First-principles data

Within r2SCAN, SrMgCr2O8 (strontium magnesium chromium oxide) in P-3m1 is found to have a mean Bader basin volume (Sr) of 17.1 Å³, a mean Bader basin volume (Mg) of 4.6 Å³, a mean Bader basin volume (Cr) of 7.1 Å³ and a mean Bader basin volume (O) of 16.7 Å³.